Calculated properties

## BaYCo2O5 (space group Pmma)
r²SCAN results
energy above hull: 29 meV/atom
cohesive energy: 5.67 eV/atom
density: 6.25 g/cm³

## polar orthorhombic HfO2 (space group Pca21), silicon-silicon pair (Si_Hf–Si_Hf)
PBE0 results
binding energy (positive if they attract) (Si_Hf(0) + Si_Hf(+1) → Si_Hf–Si_Hf(+1)): 1.08 eV
binding energy (positive if they attract) (Si_Hf(0) + Si_Hf(0) → Si_Hf–Si_Hf(0)): 0.95 eV
binding energy (positive if they attract) (Si_Hf(-1) + Si_Hf(-1) → Si_Hf–Si_Hf(-2)): 1.80 eV